First-principles data

Crystal; Symmetry; Method; Result
lithium actinium indium sulfide Li₂AcInS₄; I4̄2m; r2SCAN; "field gradient Vzz (Li) 0.24 ×10²¹ V/m²; field gradient's asymmetry (Li) 0.00; quadrupole coupling size (Li) 0.237 MHz; highest NQR line (Li) 0.118 MHz; field gradient Vzz (In) 0.78 ×10²¹ V/m²; field gradient's asymmetry (In) 0.00"
V-Ni-Pt compound V₂Ni₅Pt₂; P1̄; r2SCAN; "plasma frequency 2.19 eV; rms Fermi velocity 1.58 ×10⁵ m/s; resistivity times mean free path 18.0 ×10⁻¹⁶ Ω m²; lowest plasma frequency 2.05 eV; highest plasma frequency 2.31 eV; resistivity times mean free path along best axis 16.2 ×10⁻¹⁶ Ω m²"
Sr-Zn-Ga compound Sr₂Zn₃Ga; Fmmm; r2SCAN; "wavelength (dip in reflectance) 420 nm; reflectance (dip in reflectance) 26 %"
Ta-Mo compound Ta₅Mo; P2/m; r2SCAN; "states at the Fermi level per eV per atom of its element (Ta 5d) 0.91; states at the Fermi level per eV per atom of its element (Mo 4d) 0.53"